Simulation summary

According to ωB97M-V/SMD//B3LYP-D4, the reaction Si(OH)$_{3}$-SiH$_{3}$ + HF$_{2}$⁻ (Si-Si cleavage, aqueous, Si cluster model) (associative pathway, 3 additional explicit waters, etchant concentration 1 mol/L) (remark: this method missed its lab check) has an E$_{elec}$(RC) rel. to isolated reactants of -56.4 kJ mol⁻¹, an electronic energy of TS1 (Si–F bond formation) relative to the isolated reactants of -24.3 kJ mol⁻¹, an electronic energy of the intermediate (IM, adduct) relative to the separated-reactant asymptote of -42.3 kJ mol⁻¹, an electronic energy of the second transition state relative to the separated reactants (Si-Si breaks and H transfer) of -0.9 kJ/mol and an electronic energy of the post-reactive complex measured from the reactants at infinite separation of -176.8 kJ mol⁻¹.
According to B2GP-PLYP-D3(BJ)//ωB97X-D3(BJ), the gas-phase DEA reaction Si(CF$_{3}$)F$_{2}$ + e⁻ → Si(CF$_{3}$)F⁻ + F (remark: not checked against measurements) has a thermochemical onset at 0 K of 3.65 eV.